First-principles data

## (110) surface of MgF<sub>2</sub>, ligand transfer F* + SOCl2 → Cl* + SOFCl, which hands Cl to a top Mg atom (originally bonded to 5 F), simulation cell with a 1.58 nm² cross-section parallel to the surface
r2SCAN+rVV10 results
r(Cl-Mg) at the TS, bond formed: 2.62 Å
r(S-F) at the TS, bond formed: 2.04 Å
S-Cl separation at the saddle point (bond broken in the reaction): 2.93 Å
ω<sub>imag</sub> at the TS, lower bound on its absolute value: 71 cm-1